First-principles data

Within DFT-PBEsol, CoGa2LiNi4 [R-3m, No. 166] is found to have a formation energy of -0.2 eV/atom.
Be17Mn2 [R-3m, No. 166] was studied in DFT (r2SCAN), where its formation energy equals -0.1 eV/atom.
Within DFT (r2SCAN), Be3CaO4 [Pca21, No. 29] is found to have a formation energy of -2.9 eV/atom.
a (111)-oriented TcZr surface [Pm-3m, No. 221] was studied in DFT (r2SCAN), where its surface energy equals 2.5 J/m2.
Within DFT (r2SCAN), a (311)-oriented Mo4Ni3Si5 surface [Amm2, No. 38] (ISPIN = 1) is found to have a surface energy of 2.0 J/m2.
In the lab, P4O10 (H-form, R3c) shows a density of 2.3 g/cm³. In the lab, P4O10 (phase not stated) shows a cohesive energy of 1612.8 kcal/mol (298 K, crystalline, thermochemical). Within r2SCAN+rVV10, O5P2 [C2/m, No. 12] is found to have a density of 2.75 g/cm³, an energy above competing phases of 32 meV/atom and a cohesive energy of 5.18 eV/atom.
Co2O5Ta [P-1, No. 2] was studied in hybrid DFT (HSE06), where its formation energy equals -2.0 eV/atom.
AlAs4CuGeSn [I-4, No. 82] (ISPIN = 1) was studied in DFT (r2SCAN), where its volume equals 23 Å³/atom.
Within DFT (r2SCAN), Mn3Ni2Si [Fd-3m] (remark: the magnetic order is undecided) is found to have a largest atomic moment of 3.75 μB, a magnetisation of 0.65 T, a size of the spin polarisation at Fermi level of 15 % and a lead of parallel spins over the best other order of -1 meV per magnetic atom.
CuVO3 [R3c] was studied in r2SCAN+U, where its bulk modulus equals 139 GPa.
CdCs3NO5 [P-1, No. 2] was studied in DFT (r2SCAN), where its formation energy equals -1.1 eV/atom.
Within DFT (r2SCAN), BaO5Sn2 [I-4m2, No. 119] is found to have a calculated least direct gap of 2.17 eV.
a (130)-oriented Mo3Ni2Si3 surface [Cmcm, No. 63] (ISPIN = 1) was studied in DFT (r2SCAN), where its work function equals 4.7 eV.
SrTh2H6 [Immm] was studied in DFT (r2SCAN), where its bulk modulus equals 74 GPa.
Within DFT (r2SCAN), HgGeSb2 [I-42d] is found to have a density of 6.80 g/cm³, an energy above competing phases of 70 meV/atom, a cohesive energy of 2.29 eV/atom and a states at Fermi level of 0.03 per eV per atom.
FeRu2P3 [Pnma] was studied in DFT (r2SCAN), where its bulk modulus equals 191 GPa.
Within DFT (r2SCAN), CuIrNi [P4/nmm, No. 129] is found to have a bulk modulus of 228 GPa.
Within r2SCAN+U, MnFeRuO6 [Pmn21] is found to have a largest atomic moment of 3.84 μB, a magnetisation of 0.00 T, a size of the spin polarisation at Fermi level of 0.00 % and a lead of parallel spins over the best other order of -7 meV per magnetic atom.
Within DFT (r2SCAN), C3Fe4Mn [Cmcm, No. 63] is found to have a bulk modulus of 177 GPa.
Sc2Te5W [P-1, No. 2] was studied in r2SCAN+rVV10, where its density equals 6.50 g/cm³, its energy above competing phases equals 37 meV/atom, its cohesive energy equals 4.57 eV/atom and its states at Fermi level equals 0.14 per eV per atom.
Within hybrid DFT (HSE06), gamma-Ca2O4Si is found to have a calculated least direct gap of 6.06 eV.
Within hybrid DFT (HSE06), I3NNd2 [P-1, No. 2] (remark: 4f levels left out) is found to have a calculated band gap of 3.4 eV.
Within hybrid DFT (HSE06), Ge2RbTe3Tl [C2, No. 5] is found to have a calculated least direct gap of 1.67 eV and a calculated band gap with spin-orbit coupling of 1.26 eV.
Ge6Pt6RuY4 [Im-3m, No. 229] was studied in the RPA on formation and cohesion (on r2SCAN's orbitals), where its formation energy by the RPA equals -1.00 eV per atom and its cohesive energy by the RPA equals 5.73 eV per atom.